r2SCAN predicts that Zn substituting for Pd (4-fold site) in LaPd2Al2 (space group P4/nmm) (1 in 16) (remark: doubtful) has a substitutional energy of 1.0 eV. MACE-MPA-0 (machine-learned potential) gives Bi substituting for Se (site 2 of 2) in Cu2CdSnSSe3 (space group Cm) (1 in 12) a substitutional energy of 1.4 eV. r2SCAN+SOC gives a Nb_Ti center in AlCoTi (space group #107) (1 in 9) a substitutional energy of 0.3 eV. rev-vdW-DF2 predicts that an Al_Ge center (site 3 of 4) in SnGe4Si7 (space group #8) (1 in 12) (remark: doubtful: it includes the strain energy of another functional's geometry) has a substitutional energy of 0.2 eV. GAM predicts that Sr substituting for Ca (site 3 of 3) in CaGeO3 wollastonite (space group P-1) (1 in 6) (remark: doubtful: it includes the strain energy of another functional's geometry) has a substitutional energy of 0.2 eV. N12 gives Ge substituting for In (site 1 of 2) in Pd12In3Sn (space group P4/mmm) (1 in 6) (remark: doubtful: it includes the strain energy of another functional's geometry) a substitutional energy of 0.1 eV. PET-OMat-S (machine-learned potential) gives a B_C center (next to 3 Ge and 1 Si) in Ge3SiC (space group #8) (1 in 6) a substitutional energy of -1.0 eV. PET-MAD-S 1.6 (machine-learned potential) gives an Ag_Ti center in Al4TaTi (space group #63) (1 in 6) a substitutional energy of 1.9 eV. r2SCAN gives Br substituting for Te (site 1 of 3) in WMoSeTe3 (space group Pmm2) (1 in 12) (remark: doubtful: it includes the strain energy of another functional's geometry) a substitutional energy of 0.6 eV. optB86b-vdW predicts that Hf substituting for Ta in TaRhCo4 (space group F-43m) (1 in 4) (remark: doubtful: it includes the strain energy of another functional's geometry) has a substitutional energy of -0.6 eV. SevenNet-l3i5 (machine-learned potential) gives Pb substituting for Sn in CoSn2 (space group I4/mcm) (1 in 16) a substitutional energy of 0.5 eV. PET-OMat-S (machine-learned potential) gives a Cd_In center in AlInAg6 (space group #148) (1 in 4) a substitutional energy of 0.1 eV. HSE06 gives a C_N center in Al3Zr5N (space group #193) (1 in 4) (remark: doubtful: it includes the strain energy of another functional's geometry) a substitutional energy of 2.0 eV. r2SCAN predicts that an Al_In center in InZn2Ca2 (space group #127) (1 in 6) has a substitutional energy of 0.7 eV. PBEsol predicts that P substituting for Se (5-fold site) in CaY2Se4 (space group P2/m) (1 in 16) (remark: doubtful) has a substitutional energy of 2.5 eV. PBEsol gives a Si_Al center (site 2 of 4) in Al8Mo3 (space group #12) (1 in 24) a substitutional energy of 0.1 eV. PET-OMAD-S (machine-learned potential) predicts that Cl substituting for S in CdZn2STe2 (space group Imm2) (1 in 5) has a substitutional energy of 0.1 eV. vdW-DF2 predicts that a Ni_Fe center in langasite-type Fe3Sr3Si2SbO14 (1 in 6) (remark: not the ground state; doubtful: it includes the strain energy of another functional's geometry) has a substitutional energy of 2.1 eV. PBEsol predicts that a Rb_Ba center (6-fold site) in Ba2Ca2PBiO (space group #107) (1 in 10) (remark: doubtful) has a substitutional energy of 1.7 eV. r2SCAN+SOC predicts that a Cd_In center in damiaoite (In2Pt) (1 in 16) has a substitutional energy of 0.4 eV. r2SCAN+rVV10 gives Br substituting for Te (next to 3 In, 2 Pb and 1 Th) in ThIn2PbTe4 (space group P2/m) (1 in 16) (remark: doubtful: it includes the strain energy of another functional's geometry) a substitutional energy of -0.4 eV. r2SCAN gives a Mn_Ge center in orthorhombic MgGeN2 (space group #33) (1 in 8) a substitutional energy of 1.1 eV. HSE06 predicts that an In_Cd center (site 2 of 4) in Cd4S3Te (space group #6) (1 in 16) (remark: doubtful: it includes the strain energy of another functional's geometry) has a substitutional energy of 1.2 eV. HSE06 gives a Ta_Nb center (next to 4 Ge, 4 Nb, 4 Ni and 1 Si) in Ni2Nb2GeSi (space group #99) (1 in 8) a substitutional energy of 0.2 eV. HSE06 gives Ca substituting for Ba in Ba2SrAu (space group P4/mmm) (1 in 16) a substitutional energy of 0.1 eV. MACE-MPA-0 (machine-learned potential) predicts that an Y_Sc center (10-fold site) in Zn4RuSc2 (space group #129) (1 in 8) has a substitutional energy of 0.7 eV. r2SCAN gives Ge substituting for O in Li2O (space group Fm-3m) (1 in 16) a substitutional energy of 10.7 eV. r2SCAN predicts that an In_Sn center in SnZnCu2S4 (space group #112) (1 in 4) has a substitutional energy of -0.5 eV. r2SCAN+SOC gives a Ga_Al center (next to 2 Al) in Al3CuY3 (space group #2) (1 in 12) (remark: doubtful: it includes the strain energy of another functional's geometry) a substitutional energy of -0.7 eV. PBEsol gives Ga substituting for Sn in NiAuSnSb (space group P3m1) (1 in 9) a substitutional energy of 0.1 eV. r2SCAN gives Re substituting for Si in β-Y2Si2O7 (space group C2/m) (1 in 6) a substitutional energy of 7.4 eV. AM05 predicts that a Ni_Co center in CsCl-type AlCo (1 in 16) (remark: doubtful: it includes the strain energy of another functional's geometry) has a substitutional energy of 0.1 eV.